DFT results

According to DD-PBE0 on HSE06 geometries, a gold-for-hafnium substitution (Au_Hf) in monoclinic HfO2 (P2_1/c) (charge 0, spin 1/2, about C1 symmetry, nucleus: Hf with 7 O at 2.04 to 2.26 Å, 2.1 Å from the atom with the most spin) (remark: this charge is never the stable one) has a Voronoi spin population of the atom of -0.007 electrons.

According to PBEsol on HSE06 geometries, the silicon–germanium complex (Si_i–Ge_Si) in diamond cubic Si (Fd-3m) (charge -1, spin 1/2, about Cs symmetry, nucleus: Si with 4 Si at 2.35 to 2.47 Å and 1 Ge at 2.53 Å, 2.53 Å from the atom with the most spin, mean of 2 alike) (remark: probably depends on the cell's size; sensitive to the k-mesh) has a Voronoi spin population of the atom of 0.020 electrons.